DFT results

[r2SCAN] lanthanum tungsten nitride (P2_1/m, No. 11): mean distance between the lanthanum site and the 6 closest atoms = 2.528 Å
[r2SCAN] lanthanum(III) selenide (C2/c, No. 15): mean distance between the lanthanum site and the 6 closest atoms = 3.024 Å
[r²SCAN+D3(BJ)] InLa2SbTe6 (Cm, No. 8): mean distance between the lanthanum site and the 6 closest atoms = 3.211 Å
[r2SCAN] LuLaSi2O7 (C2, No. 5): mean distance between the lanthanum site and the 6 closest atoms = 2.444 Å